DFT results

[r²SCAN] Al3AsSb2 in P3m1 (remark: without LO-TO splitting): top zone-centre optical mode = 361 cm^-1
[HSE] B3PSb2 in P3m1, #156 (remark: without LO-TO splitting): top zone-centre optical mode = 770 cm^-1